First-principles data

At the GGA-PBE level, nantokite (copper monochloride) shows a theoretical min. direct gap of 0.505 eV. When it is measured, the band gap is 3.4 eV (sphalerite, 4.2 K, direct).